First-principles data

With binary-encounter-Bethe (BEB) theory on Hartree-Fock orbitals with an ωB97M-V threshold, we obtain for gaseous Te(tBu)Cl (name: (tert-butyl)chlorotellurium) (remark: not checked against measurements) a total electron-impact ionization cross section at 10 eV of 0.659 Å², a total electron-impact ionization cross section at 12 eV of 1.52 Å², a total electron-impact ionization cross section at 15 eV of 3.45 Å², a total electron-impact ionization cross section at 20 eV of 7.65 Å², a total electron-impact ionization cross section at 30 eV of 13.5 Å² and a total electron-impact ionization cross section at 50 eV of 17.9 Å².
Calculations on gaseous Ru(C2H4)(CO)2 (name: dicarbonyl(ethylene)ruthenium) with binary-encounter-Bethe (BEB) theory on G0W0 levels//ωB97X-D3(BJ) (remark: not checked against measurements) yield a total electron-impact ionization cross section at 10 eV of 0.689 Å², a total electron-impact ionization cross section at 12 eV of 1.81 Å², a total electron-impact ionization cross section at 15 eV of 3.57 Å², a total electron-impact ionization cross section at 20 eV of 7.33 Å², a total electron-impact ionization cross section at 30 eV of 12.9 Å² and a total electron-impact ionization cross section at 50 eV of 17.4 Å².
With binary-encounter-Bethe (BEB) theory on G0W0 levels//ωB97X-D3(BJ), we obtain for gaseous Rh(CO)(NO) (name: carbonyl(nitrosyl)rhodium) (remark: not checked against measurements) a total electron-impact ionization cross section at 10 eV of 0.406 Å², a total electron-impact ionization cross section at 12 eV of 1.40 Å², a total electron-impact ionization cross section at 15 eV of 2.74 Å², a total electron-impact ionization cross section at 20 eV of 5.11 Å², a total electron-impact ionization cross section at 30 eV of 8.75 Å² and a total electron-impact ionization cross section at 50 eV of 11.9 Å².
With binary-encounter-Bethe (BEB) theory on G0W0 levels//ωB97X-D3(BJ), we obtain for gaseous SiH(vinyl) (name: hydrido(vinyl)silicon) (remark: not checked against measurements) a total electron-impact ionization cross section at 10 eV of 0.318 Å², a total electron-impact ionization cross section at 12 eV of 1.04 Å², a total electron-impact ionization cross section at 15 eV of 2.43 Å², a total electron-impact ionization cross section at 20 eV of 4.66 Å², a total electron-impact ionization cross section at 30 eV of 7.58 Å² and a total electron-impact ionization cross section at 50 eV of 9.46 Å².
Calculations on gaseous SnH3(OiPr) (name: trihydrido(isopropoxo)tin) with binary-encounter-Bethe (BEB) theory on G0W0 levels//ωB97X-D3(BJ) (remark: not checked against measurements) yield a total electron-impact ionization cross section at 10 eV of 0.00841 Å², a total electron-impact ionization cross section at 12 eV of 0.345 Å², a total electron-impact ionization cross section at 15 eV of 2.07 Å², a total electron-impact ionization cross section at 20 eV of 5.78 Å², a total electron-impact ionization cross section at 30 eV of 11.0 Å² and a total electron-impact ionization cross section at 50 eV of 15.0 Å².
With binary-encounter-Bethe (BEB) theory on G0W0 levels//ωB97X-D3(BJ), we obtain for gaseous Ba(OH)2 (name: dihydroxobarium) (remark: not checked against measurements; too low, as an outer core shell is left out) a total electron-impact ionization cross section at 10 eV of 0.388 Å², a total electron-impact ionization cross section at 12 eV of 1.33 Å², a total electron-impact ionization cross section at 15 eV of 2.72 Å², a total electron-impact ionization cross section at 20 eV of 4.71 Å², a total electron-impact ionization cross section at 30 eV of 7.05 Å² and a total electron-impact ionization cross section at 50 eV of 8.89 Å².
Calculations on gaseous PH2(tBu) (name: (tert-butyl)phosphine) with binary-encounter-Bethe (BEB) theory on G0W0 levels//ωB97X-D3(BJ) (remark: not checked against measurements) yield a total electron-impact ionization cross section at 10 eV of 0.119 Å², a total electron-impact ionization cross section at 12 eV of 0.615 Å², a total electron-impact ionization cross section at 15 eV of 2.36 Å², a total electron-impact ionization cross section at 20 eV of 6.23 Å², a total electron-impact ionization cross section at 30 eV of 11.7 Å² and a total electron-impact ionization cross section at 50 eV of 15.8 Å².
With binary-encounter-Bethe (BEB) theory on G0W0 levels//ωB97X-D3(BJ), we obtain for gaseous Pt(vtms)(CO)2 (name: dicarbonyl(vinyltrimethylsilane)platinum) (remark: not checked against measurements) a total electron-impact ionization cross section at 10 eV of 0.339 Å², a total electron-impact ionization cross section at 12 eV of 1.90 Å², a total electron-impact ionization cross section at 15 eV of 5.12 Å², a total electron-impact ionization cross section at 20 eV of 12.0 Å², a total electron-impact ionization cross section at 30 eV of 22.0 Å² and a total electron-impact ionization cross section at 50 eV of 29.9 Å².
With binary-encounter-Bethe (BEB) theory on Hartree-Fock orbitals with an ωB97M-V threshold, we obtain for gaseous Hf(NHtBu)(OMe)3 (name: (tert-butylamido)trimethoxohafnium) (remark: not checked against measurements) a total electron-impact ionization cross section at 10 eV of 0.364 Å², a total electron-impact ionization cross section at 12 eV of 0.821 Å², a total electron-impact ionization cross section at 15 eV of 3.10 Å², a total electron-impact ionization cross section at 20 eV of 8.95 Å², a total electron-impact ionization cross section at 30 eV of 18.4 Å² and a total electron-impact ionization cross section at 50 eV of 26.8 Å².
With binary-encounter-Bethe (BEB) theory on G0W0 levels//ωB97X-D3(BJ), we obtain for gaseous SiF2(SMe) (name: difluoro(methanethiolato)silicon) (remark: not checked against measurements) a total electron-impact ionization cross section at 10 eV of 0.0863 Å², a total electron-impact ionization cross section at 12 eV of 0.548 Å², a total electron-impact ionization cross section at 15 eV of 1.54 Å², a total electron-impact ionization cross section at 20 eV of 3.78 Å², a total electron-impact ionization cross section at 30 eV of 7.44 Å² and a total electron-impact ionization cross section at 50 eV of 10.6 Å².
With binary-encounter-Bethe (BEB) theory on G0W0 levels//ωB97X-D3(BJ), we obtain for gaseous GeMe(vinyl) (name: methyl(vinyl)germanium) (remark: not checked against measurements) a total electron-impact ionization cross section at 10 eV of 0.423 Å², a total electron-impact ionization cross section at 12 eV of 1.34 Å², a total electron-impact ionization cross section at 15 eV of 2.91 Å², a total electron-impact ionization cross section at 20 eV of 5.88 Å², a total electron-impact ionization cross section at 30 eV of 9.80 Å² and a total electron-impact ionization cross section at 50 eV of 12.5 Å².
Calculations on gaseous Y(tBu)Cl2 (name: (tert-butyl)dichloroyttrium) with binary-encounter-Bethe (BEB) theory on G0W0 levels//ωB97X-D3(BJ) (remark: not checked against measurements) yield a total electron-impact ionization cross section at 10 eV of 0.378 Å², a total electron-impact ionization cross section at 12 eV of 1.09 Å², a total electron-impact ionization cross section at 15 eV of 4.20 Å², a total electron-impact ionization cross section at 20 eV of 9.74 Å², a total electron-impact ionization cross section at 30 eV of 17.1 Å² and a total electron-impact ionization cross section at 50 eV of 22.7 Å².
With binary-encounter-Bethe (BEB) theory on G0W0 levels//ωB97X-D3(BJ), we obtain for gaseous Zn(OiPr) (name: isopropoxozinc) (remark: not checked against measurements) a total electron-impact ionization cross section at 10 eV of 0.242 Å², a total electron-impact ionization cross section at 12 eV of 0.819 Å², a total electron-impact ionization cross section at 15 eV of 2.13 Å², a total electron-impact ionization cross section at 20 eV of 4.94 Å², a total electron-impact ionization cross section at 30 eV of 9.07 Å² and a total electron-impact ionization cross section at 50 eV of 12.7 Å².
With binary-encounter-Bethe (BEB) theory on G0W0 levels//ωB97X-D3(BJ), we obtain for gaseous AsH(NHMe)2 (name: bis(methylamino)arsine) (remark: not checked against measurements) a total electron-impact ionization cross section at 10 eV of 0.240 Å², a total electron-impact ionization cross section at 12 eV of 1.12 Å², a total electron-impact ionization cross section at 15 eV of 2.77 Å², a total electron-impact ionization cross section at 20 eV of 6.28 Å², a total electron-impact ionization cross section at 30 eV of 11.3 Å² and a total electron-impact ionization cross section at 50 eV of 15.2 Å².
Calculations on gaseous AsCl2(NHMe) (name: dichloro(methylamino)arsine) with binary-encounter-Bethe (BEB) theory on Hartree-Fock orbitals with an ωB97M-V threshold (remark: not checked against measurements) yield a total electron-impact ionization cross section at 10 eV of 0.0247 Å².
Calculations on gaseous SiFBrI (name: bromofluoroiodosilyl radical) with binary-encounter-Bethe (BEB) theory on G0W0 levels//ωB97X-D3(BJ) (remark: not checked against measurements) yield a total electron-impact ionization cross section at 10 eV of 0.0992 Å², a total electron-impact ionization cross section at 12 eV of 0.887 Å², a total electron-impact ionization cross section at 15 eV of 3.04 Å², a total electron-impact ionization cross section at 20 eV of 6.26 Å², a total electron-impact ionization cross section at 30 eV of 10.3 Å² and a total electron-impact ionization cross section at 50 eV of 13.0 Å².